Computed values

compound; space group; case; functional; result
GaSiO3; P-31m; -; Boltzmann equation in r2SCAN; "coherence fraction κ_C/(κ_P + κ_C) at room temperature from r2SCAN BTE calculations 1.02 %; κ_L anisotropy (max/min) at room temperature from the r²SCAN phonon BTE 1.66; lattice thermal conductivity along the least conductive direction at room temperature (BTE, r2SCAN) 30.01 W m-1 K-1; average phonon linewidth-to-frequency ratio at room temperature from the Boltzmann transport equation with r2SCAN 0.72 %; lattice thermal conductivity (κ_xx + κ_yy + κ_zz)/3 at room temperature in r2SCAN 43.1 W m-1 K-1"
PdSnSe₂; R-3m; spin-orbit: if heavy; the bands' velocities (r2SCAN, with PBEsol's spin-orbit correction); plasma frequency (r2SCAN, with any SOC correction) 6.09 eV
As2Te2Se; R-3m; temperature: 300, mass of: As, mass: 209.0; Boltzmann equation in r2SCAN+D4, with As's mass set to 209; average frequency-normalised phonon broadening at room temperature from Boltzmann transport in r2SCAN with a modified mass for one element 15 %
GdFeO3-type BiRhO₃; -; -; r2SCAN+rVV10; net spin moment 0.00 μB/atom
Mg₂CdS₃; Cmc2₁; temperature: 600, bands: hse06, carriers: electrons, doping: 19; r2SCAN's bands fitted to HSE06's (with spin-orbit coupling); electronic band gap used (HSE06 hybrid functional, spin-orbit effects included) 3.72 eV
VFe14Al; Cmmm; (201) surface; DFT-r2SCAN; surface energy γ 2.57 J m-2
TiGe₂O₆; C2/c; -; perturbation theory (r2SCAN+U); ε_∞ (AMSET input) 3.7
VMo₃; Fm-3m; -; DFT-r2SCAN; "rms group velocity of electrons at the Fermi energy 7.89 10⁵ m/s; a-axis plasma energy ħω_p 7.31 eV; plasma frequency ω_p along b 7.31 eV; c-axis plasma frequency 7.31 eV"